First-principles data

formula; system; method; remark; result
a-In-Zn-O (cation ratio In:Zn = 1:3); "O atom (bonded to 1 In and 3 Zn; 2.98 Å from the defect) at an O vacancy (charge 0; the missing O was bonded to 2 In and 2 Zn; nearest metals Zn at 1.8 Å, In at 2.2 Å, In at 2.2 Å, Zn at 2.4 Å and Zn at 3.1 Å)"; LAK on r2SCAN geometries; "such values missed their lab check; a learned potential made the glass; it may ionize in a larger cell"; quadrupole coupling C_Q of ¹⁷O -2.31 MHz
amorphous InGaZnO₄ with a low mass density of 5.53 g cm⁻³; "O atom (bonded to 1 Ga and 2 Zn; 2.64 Å from the defect) at an O vacancy with one H 2.2 Å away (charge -1; as H on metal; the missing O was bonded to 2 In and 1 Ga; the metals nearest to the vacant site are In at 1.4 Å, In at 1.9 Å, Ga at 2.9 Å, Zn at 3.0 Å and Ga at 3.1 Å)"; HSE06 on r2SCAN geometries; "such values missed their lab check; a learned potential made the glass; it may ionize in a larger cell; metals trap two of the electrons, and in HSE06 such forms are almost never as stable as charge +1"; quadrupole coupling C_Q of ¹⁷O 5.29 MHz
a-Ga-Zn-O (cation ratio Ga:Zn = 2:1); O atom (bonded to 1 Ga and 2 Zn at 1.86 to 2.06 Å), pristine, quenched model 7; r²SCAN; "such values missed their lab check; a learned potential made the glass"; "quadrupole coupling C_Q of ¹⁷O 3.75 MHz; field-gradient asymmetry η 0.52"
amorphous In-Ga-Zn oxide (In:Ga:Zn = 5:1:3); "O atom (of a hydroxyl; neighbours In at 2.18 Å (which has 5 O), In at 2.20 Å (6 O), Zn at 2.38 Å (5 O); H at 0.998 Å; 1.0 Å from the defect) at interstitial H (charge +1; as a hydroxyl; nearest metals Zn at 2.4 Å, Ga at 2.4 Å, In at 2.4 Å, In at 2.5 Å and Zn at 2.6 Å)"; r²SCAN; "such values missed their lab check; a learned potential made the glass"; "quadrupole coupling C_Q of ¹⁷O -4.02 MHz; field-gradient asymmetry η 0.66"
amorphous mixed oxide of indium, gallium and zinc in the atomic proportions 1:3:6; "O atom (bonded to 1 Ga and 3 Zn; 3.09 Å from the defect) at an O vacancy (charge +2; the missing O was bonded to 2 Ga and 1 Zn; nearest metals Ga at 1.6 Å, Ga at 2.0 Å, Zn at 2.4 Å, Ga at 3.3 Å and Zn at 3.3 Å)"; LAK on r2SCAN geometries; "such values missed their lab check; a learned potential made the glass; includes a lasting rearrangement of the glass"; quadrupole coupling C_Q of ¹⁷O 3.38 MHz
amorphous In-Ga-Zn oxide (In:Ga:Zn = 3:2:1); "O atom (bonded to 4 In; 2.39 Å from the defect) at an O vacancy (charge +2; the missing O was bonded to 3 In; nearest metals In at 2.0 Å, In at 2.3 Å, In at 2.4 Å, Ga at 3.1 Å and Ga at 3.4 Å)"; r²SCAN; "such values missed their lab check; a learned potential made the glass"; "quadrupole coupling C_Q of ¹⁷O 3.92 MHz; field-gradient asymmetry η 0.57"
amorphous mixed oxide of indium, gallium and zinc in the atomic proportions 2:3:1; "O atom (bonded to 2 In and 1 Ga; 3.34 Å from the defect) at interstitial H (charge -1; as H on metal; nearest metals Zn at 1.6 Å, Zn at 1.8 Å, In at 2.6 Å, Ga at 3.1 Å and Ga at 3.4 Å)"; LAK on r2SCAN geometries; "such values missed their lab check; a learned potential made the glass; usually not the lowest form at this charge; includes a lasting rearrangement of the glass"; quadrupole coupling C_Q of ¹⁷O 5.48 MHz
a-In-Ga-O (cation ratio In:Ga = 3:1); "O atom (bonded to 3 In; 3.72 Å from the defect) at an O vacancy (charge +2; the missing O was bonded to 2 In and 2 Ga; nearest metals Ga at 2.2 Å, Ga at 2.3 Å, In at 2.3 Å, In at 2.4 Å and Ga at 3.6 Å)"; r²SCAN; "such values missed their lab check; a learned potential made the glass"; "quadrupole coupling C_Q of ¹⁷O 5.67 MHz; field-gradient asymmetry η 0.30"